Crystal, Symmetry, Case, Functional, Remark, Magnetization M [μB/atom], expt.
Al11Cr4, P-1, "ε_[100] = +1.2%, uniaxial", GGA-PBEsol, -, 0.3, -
barium hexafluoroiridate(IV) (BaIrF6), R-3m, "ε_[11-20] = -3%, uniaxial", r2SCAN meta-GGA, -, 0.1, -
Ni3Pd3Co4, P3m1, "ε_[11-20] = -2%, uniaxial", r2SCAN meta-GGA, -, 1.1, -
Mn3As, P6_322, -, PBEsol+SOC, not the ground state, 1.4, -
TaV2CrN4, R3m, -, GGA-PBEsol, doubtful, 0.1, -
MnSiAl2, I4/mmm, -, GGA-PBEsol, -, 0.6, -
Ni3Co4Pt, P3m1, -, DFT-LDA, -, 1.1, -
Zn11Mn3, Immm, (001)-plane biaxial strain: -3%, GGA-PBEsol, -, 0.5, -
Sn3Au3CoIn2, P3m1, with the lattice vectors of In2AgAu3Sn3, vdW-DF2, -, 0.2, -
V3As2, P4/m, -, BEEF-vdW, -, 0.2, -
Ni5Au, C2/m, at p = 16 GPa, HSEsol, -, 0.7, -
RuLaSbO6, P312, -, r2SCAN meta-GGA, -, 0.2, -
Au2Mn, I4/mmm, -, MS-B86bl, -, 1.4, "saturation moment per atom = 1.13 μB (tetragonal, in a saturating field, field-induced ferromagnetic state, fields up to 300 kOe, pulsed-field magnetization)"
Mn3AuN, P-4m2, -1.5% biaxial strain in the (110) plane, r2SCAN meta-GGA, -, 0.0, -
nickel (Ni), Fm-3m, "ε_[111] = +0.75%, uniaxial", TPSS, -, 0.7, unstrained Ni (Fm-3m): saturation moment per atom = 0.6 μB (bulk value)
NiPt2CoFe2, P4mm, -, r2SCAN+rVV10, -, 1.6, -
Co3Pt2Fe3, P-4m2, -, revTPSS, -, 1.8, -
RuMnSe2, P-4m2, -, r2SCAN+rVV10, doubtful, 0.5, -
MoMn3O6, R-3, -, LDA+SOC, -, 1.5, -
Fe2Pt, C2/m, -, r2SCAN meta-GGA, -, 2.0, -
Ni3Co2Fe2, Cmmm, -, GGA-PBEsol, -, 1.5, -
MoMgF6, P-31c, -, HSE06 hybrid DFT, -, 0.2, -
IrCo4, I4/m, -, DFT-LDA, -, 1.0, -
MnMgSe2, P-4m2, at p = 3 GPa, DFT-LDA, -, 1.2, -
Sr4CrFeO6, C2/m, +1.6% uniaxial strain along [001], r2SCANh, -, 0.0, -
Zr2Pr2O5S2, I4/mmm, (001)-plane biaxial strain: +3%, r2SCAN meta-GGA, -, 0.4, -
NiCo2HfO6, R3, "+2.4% biaxial strain in the (0001) plane, other dimensions held", HISS, -, 0.2, -
EuCu2Si2, I4/mmm, at 8 GPa, GGA-PBEsol, -, 1.3, -
AgNi3, Pmm2, -, GGA-PBEsol, -, 0.4, -
InCo2, P6_3/mmc, -, HSE06 hybrid DFT, "doubtful: the run may have ended in a false, metastable or unconverged electronic or spin state", 1.3, -
manganese disulphide (MnS2), Fmm2, -, r2SCAN+D3(BJ), -, 0.7, -
FeBe5, F-43m, "ε_[001] = +3%, uniaxial", HSE12s, -, 0.4, -